Simulation summary

| Formula | Case | Theory | Remark | Hf 4f core-level shift relative to the free HfF4 molecule (solid BE from EF, molecular BE from E_vac) [eV] |
|---|---|---|---|---|
| TiN(001)–monoclinic HfO2(010)–TiN(001) sandwich structure | Hf atom (bonded to 5 O at 2.06 to 2.28 Å, 1 F at 2.10 Å and 1 N at 2.45 Å; bonded to the added F; 2.6 Å into the monoclinic HfO2(010) from the electrode's outer plane) at F on O's site (2.1 Å into the monoclinic HfO2(010) from the electrode's outer plane) in a stack | r2SCAN ΔSCF | atoms' shifts narrowly missed their lab check; one small model of the interface; the stack has a lower, rebuilt form; includes a wider rearrangement of the stack; atoms move off their sites; a final state screened by an electron from the metal, up to 1 eV under the poorly screened one; the oxide's binding energies are probably too high | -8.07 |